Crystal, Symmetry, System, Theory, Remark, Result
the aqueous cleavage of the Si-O bond of SiF3-OSi(OH)3 (a cluster model of SiO2) by water (helped by F⁻), -, "3 further explicit waters, etchant at 1 mol/L, an alternative to the lowest path found, associative path", LC-ωPBE-D3(BJ)/SMD//B3LYP-D4, this method missed its lab check; the vibrations don't confirm a saddle, ΔG‡ at 25 °C (maximum rise in G from the reactants or any prior minimum) 53.1 kJ mol⁻¹
otherwise H-covered Si(001)-2×1, -, "band of the Ge-H stretch of GeH bonded to Ge and Si (one mode per cell) at the reacting site after the step GeH3* → GeH* + H2(g) (at the two atoms of one dimer (Ge-GeH3 and Ge-H)), 2.4 nm² cell", r2SCAN+rVV10, not checked against measurements; the product may have lower forms, IR band intensity per simulation cell (electric field along the surface normal) 14 km/mol
A-type La₂O₃, -, "substitutional Ti impurity at the La site, total spin moment of 1 μB in the 0 charge state and 0 μB in the -1 charge state, with a metastable structure in the -1 charge state", HSE06, "a lower electronic state was found; from an extrapolated curve; such barriers missed their lab check, and real ones can be far lower", "classical activation energy for electron capture at charge 0, from the CC diagram 0.13 eV; Marcus barrier for electron capture in charge state 0 0.14 eV"
zincblende BN, -, "substitutional Pt impurity at the B site, Δμ_i = 0 for all elements, relative to the elemental phases", r2SCAN with HSE06 band edges, not converged with the cell's size; not checked against measurements, defect formation energy E^f for a mid-gap Fermi level 13.32 eV; favored charge state for the Fermi level at the gap center 0.00 e
amorphous In-Zn-O with In:Zn = 1:2, -, "Zn atom (with a share of the trapped electrons; neighbours O at 1.97, 2.03 and 2.06 Å; nearest metal In at 2.64 Å; 1.96 Å from the defect) at an O vacancy with one H 4.2 Å away (charge -1; as H on metal; the missing O was bonded to 2 In and 2 Zn; the metals nearest to the vacant site are In at 1.6 Å, Zn at 2.0 Å, Zn at 2.5 Å, In at 3.1 Å and Zn at 3.3 Å)", r2SCAN ΔSCF, "not checked against measurements; a learned potential made the glass; it may ionize in a larger cell; metals trap two of the electrons, and in HSE06 such forms are almost never as stable as charge +1; without the cell's charged background, about 0.2 eV higher per unit of positive charge", Zn 2p core-level shift (CLS) from the mean Zn binding energy in the pristine film 0.00 eV
amorphous In-Ga oxide (In:Ga = 1:1), -, "Ga atom (neighbours O at 1.88, 1.91, 1.98 and 1.99 Å; H at 1.69 Å; nearest metal Ga at 2.89 Å; 1.69 Å from the defect) at an O vacancy with one H 4.3 Å away (charge -1; as H on metal; the missing O was bonded to 1 In and 2 Ga; the metals nearest to the vacant site are Ga at 1.6 Å, Ga at 1.7 Å, In at 1.8 Å, Ga at 2.7 Å and Ga at 4.2 Å)", r2SCAN ΔSCF, "not checked against measurements; a learned potential made the glass; metals trap two of the electrons, and in HSE06 such forms are almost never as stable as charge +1; without the cell's charged background, about 0.2 eV higher per unit of positive charge", Ga 2p core-level shift (CLS) from the mean Ga binding energy in the pristine film -0.04 eV
the aqueous reaction CH3COOH + SiF(OSiH3)3 → SiF(OSiH3)2(OC(O)(CH3)) + SiH3(OH), -, "undissociated molecules at 1 mol/L in pure water, no explicit solvent", PBE0-D3(BJ)/SMD//B3LYP-D4, checked against only a few measurements, reaction free energy at 25 °C 32.9 kJ mol⁻¹
Cl solute occupying a host-atom site in the Σ5 (210)/[001] symmetric tilt GB of fcc Cu, -, "boundary decorated with one Cl atom per 0.14 nm², elongated along its normal at 0 K with the cross-section held fixed, bicrystal cell of 30 sites, smallest width 3.6 Å, interboundary distance 12 Å", r²SCAN, "a rearranged structure's, as it gave way in part first, so it may depend much on the loading steps", "mean lateral stress at the highest normal stress, tension positive 6.2 GPa; shear stress on the boundary plane at the peak normal stress 0.0 GPa"
alpha-Al2O3, R-3c, "Hf on Al's site next to Mg on Al's site, charge 0, atom: Mg with 6 O at 1.90 to 2.14 Å, part of the defect", PBEsol ΔSCF on r2SCAN geometries, "such values missed their lab check, which had only other elements; the frozen core may make Mg's shifts 10 to 20% too large", Mg 2p binding energy minus that of magnesium substituting for aluminum in charge state -1 0.56 eV
manganese-doped SnO₂ (space group P42/mnm) with 4.17% of the tin substituted (1.1×10²¹ dopant atoms/cm³), -, "neutral dopants in a periodic supercell, undoped r2SCAN lattice parameters, without SOC", HSE06 on r2SCAN geometries, not checked against measurements, magnetic moment per impurity atom 3 μB; on-site magnetic moment of manganese 3.06 μB; spin magnetic moment on the atoms coordinating Mn -0.14 μB
nitrogen-containing Σ = 7 (321)[1̄11] symmetrical tilt boundary in face-centred cubic Ir, -, "interstitial occupancy, solute areal density of 1.21×10¹⁴ cm⁻²", r2SCAN + Landauer transport, this method missed its lab check on pure metals' clean boundaries; may not be converged, impurity-induced excess boundary resistance (resistance × area) -0.031 fΩ m²; area-specific resistance 0.724 fΩ m²; mean electron reflectivity 59.2 %; specific Landauer conductance (per unit area) 0.8172 ×10¹⁵ S/m²
the reaction Rh(acac)(CO)2* → Rh(acac)(CO)* + CO* on Rh(111) precovered with 11.4 Al per nm², -, "1.57 nm² cell, acac: acetylacetonate", RPBE//rev-vdW-DF2, the surface itself rearranges; a bond is so stretched that an adsorbate may be little more than its pieces; it may split as it lands; the layer has a lower arrangement that the search missed; the search may have missed a lower arrangement of the layer, "E_TS − E_IS, with the adsorbed reactant as initial state 0.85 eV"
TS of the protolysis AlF₃(g) + CH₃C(O)OH(g) → Al(CH₃C(O)O)F₂(g) + HF(g), -, on the S = 0 spin surface, ωB97X-D3(BJ), -, length of the breaking Al–F bond 2.00 Å; Mayer bond order of the breaking Al–F bond 0.42; length of the breaking H–O bond 1.66 Å; Mayer bond order of the breaking H–O bond 0.06; incipient Al–O bond distance 1.85 Å; Mayer bond order of the forming Al-O bond 1.07
"hydroxylated wurtzite ZnO(0001), with 5.6 bridging OH per nm²", -, "reaction O-ZnEt* + H2O2 → O-Zn(OEt)* + H2O (oxidant's insertion; following O-H* + ZnEt2 → O-ZnEt* + C2H6; the grafted Zn is bonded to one O and one OH of the surface), 1.08 nm² cell", r2SCAN+rVV10, the polar slab has an unscreened field, zero-point vibrational energy (ZPVE) correction to the adsorption energy of the reactant before it reacts 0.07 eV
substitutional C at the Si site near the interface between SiO₂ and the polar faces of 4H-SiC, -, "5.2 Å into the amorphous SiO2 from interface 2, the C face, (000-1), of 4H-SiC against SiO2, at a site bonded to 4 O, Fermi level at the VBM of 4H-SiC, against graphite and Si", HISS, one site in one model; not checked against measurements, defect formation energy in charge state +1 8.03 eV; defect formation energy in charge state 0 8.09 eV; defect formation energy in charge state -1 13.99 eV
alpha-quartz SiO₂, "P3₂21, trigonal", "substitutional C impurity at the Si site neighboring a substitutional S impurity at the O site, q = -1, S = 1/2, approximately C1 symmetry", r2SCAN on HSE06 geometries, "a lower, rearranged state exists", total spin-up minus spin-down population of the C atoms 0.66 electrons; total spin-up minus spin-down population of the O atoms 0.30 electrons; total spin-up minus spin-down population of the S atoms 0.01 electrons; total spin-up minus spin-down population of the Si atoms 0.03 electrons